DFT results

- NaLi2N3O6 (space group Imm2): r²SCAN (remark: doubtful: it includes the strain energy of another functional's geometry) formation energy -0.95 eV per atom